DFT results

## gas-phase reaction SeH(vinyl) → SeH2 + C2H2
r²SCAN-D4//PBE0-D3(BJ) results
remark: not checked against measurements
ΔH^‡(298 K), single step: 311.2 kJ mol⁻¹

## O vacancy in an Pt(111)/monoclinic HfO2(010)/Pt(111) stack, 2.1 Å from the electrode's outer plane at interface 2, at a site bonded to 3 Hf + 1 Pt, 9.4×10¹³ per cm²
LAK results
remark: one site in one model; run without spin
defect-induced gain in Bader electrons of the electrode: 0.90